We ran r2SCAN with spin–orbit coupling + Boltzmann transport with a constant relaxation time on orthorhombic Al₂Ru₃B₂ (Cmmm, orthorhombic) (r2SCAN-relaxed structure, c < a < b) (remark: the same calculation in r2SCAN missed its lab check on Hall coefficients for a constant mean free path) and found that its ordinary Hall coefficient R0 at 295 K in a weak field parallel to a (negative for electron-like carriers) is 1.16 ×10⁻¹⁰ m³/C, its normal Hall coefficient at 295 K (low field along b, negative for n-type conduction) is 1.95 ×10⁻¹⁰ m³/C, its normal Hall coefficient at 295 K in a weak magnetic field parallel to c (negative for n-type conduction) is 3.89 ×10⁻¹⁰ m³/C and its direction-averaged ordinary low-field Hall coefficient RH at 295 K (negative for electrons) is 2.33 ×10⁻¹⁰ m³/C.